Sc2GeO5 (C2/c); DFT (r2SCAN); mass per unit volume 4.04 g cm⁻³; energy relative to competing phases 44 meV atom⁻¹; cohesive energy E$_c$ 6.34 eV atom⁻¹
cubic Mo$_{24}$Si$_7$P (Im$\bar{3}$, No. 204); DFT (r2SCAN); mass per unit volume 9.03 g cm⁻³; energy relative to competing phases 20 meV atom⁻¹; cohesive energy E$_c$ 5.66 eV atom⁻¹; density of states at the Fermi level 0.45 per eV per atom
Ag2HgSI2 (Cmc21); r2SCAN+rVV10; mass per unit volume 6.34 g cm⁻³; energy relative to competing phases 5 meV atom⁻¹; cohesive energy E$_c$ 2.44 eV atom⁻¹ [experimental value: Ag2HgSI2 (orthorhombic): density = 6.35 g/cm³ (X-ray density)]
Y24Al7OsO48 (Cm); PBE0; mass per unit volume 5.21 g cm⁻³; energy relative to competing phases 56 meV atom⁻¹